Computed values

K$_{2}$CaP$_{2}$O$_{6}$ [R$\bar{3}$m]
functional: HSE06
theoretical E$_{g}$ (direct): 7.04 eV

BiScTe$_{3}$ [R3m]
functional: HSE06
theoretical E$_{g}$ (direct): 1.56 eV

Te$_{2}$O$_{5}$ [P2$_{1}$]
functional: HSE06
theoretical E$_{g}$ (direct): 3.42 eV

MgCd$_{2}$Te$_{3}$ [Cc]
functional: HSE06
theoretical E$_{g}$ (direct): 2.15 eV
theoretical fundamental gap including spin–orbit effects: 1.86 eV